DFT results

DFT (r2SCAN) predicts that CaLa4Au5 (1 1 0) (space group P4/mmm, #123) (film thickness 10.4 Å) has a mean distance to the nearest neighbour of 3.068 Å, a distance between the film's outermost nuclei of 8.248 Å and a shortest distance between two atoms of 3.041 Å.